Computed values

Q: What does LAK on r²SCAN geometries give for an O atom (neighbours Ga at 1.90 Å (which has 4 O), Zn at 2.09 Å (4 O), In at 2.14 Å (4 O), In at 2.58 Å (6 O); 4.12 Å from the defect) at an O vacancy holding one H (charge 0; as H on metal; the missing O was bonded to 1 In, 1 Ga and 1 Zn; nearest metals Zn at 1.8 Å, In at 2.4 Å, Ga at 2.8 Å, In at 3.2 Å and Zn at 3.4 Å) in underdense amorphous InGaZnO₄ of density 5.53 g/cm³ (remark: not checked against measurements; a learned potential made the glass; it may ionize in a larger cell; this form is never the stable one in HSE06)?
A: The ¹⁷O a_iso is -69.6 MHz, the smallest-magnitude principal value of the ¹⁷O hyperfine tensor is -60.7 MHz, the oxygen-17 principal hyperfine parameter A of intermediate magnitude is -60.9 MHz and the oxygen-17 principal hyperfine parameter A of largest magnitude is -87.2 MHz.

Q: What does RPBE on rescaled rev-vdW-DF2 geometries give for N in place of one Ti atom 1.3 Å below the Si-terminated C49-TiSi2(021) surface (axes a < c < b, N relaxes off the site) (remark: the same calculation in rev-vdW-DF2 missed its lab check on pure metals; the real surface would probably be partly covered by its own adatoms; a host atom moved far off its site)?
A: The ΔE_sub (N from NH₃(g) − 3/2 H₂(g), Ti to Ti(s)) is 2.77 eV and the ΔE_seg (this site minus the equivalent site at 4.5 Å depth) is -1.31 eV.

Q: What does PBEsol give for polar orthorhombic Hf₀.₅Zr₀.₅O₂ (space group 29) with a cation-site Ge fraction of 6.25% ((001) film with εxx = εyy = +1% in the film plane, one Hf₁₅Zr₁₅Ge₂O₆₄ SQS supercell, homogeneous reversal via space group Pbcm, O atoms traversing the cation planes) (remark: the same calculation in r2SCAN+rVV10 missed its lab check; real films switch at far lower fields)?
A: The intrinsic switching field from the maximum slope of the energy path, forward is 19.0 MV/cm and the intrinsic coercive field from max. dE/dP along the path, backward switching is 19.0 MV/cm.

Q: What does HSE06 on r²SCAN geometries give for a Ga atom (bonded to 4 O; to 5 O without the defect; 2.61 Å from the defect) at interstitial H (charge -1; as a hydroxyl; nearest metals Ga at 2.5 Å, Ga at 2.6 Å, Ga at 2.6 Å, Ga at 2.7 Å and Ga at 2.8 Å) in amorphous oxide of Ga and Zn in the atomic ratio 5:1 (remark: such values missed their lab check; a learned potential made the glass; metals trap two of the electrons, and in HSE06 such forms are almost never as stable as charge +1)?
A: The C_Q(⁷¹Ga) is -21.1 MHz.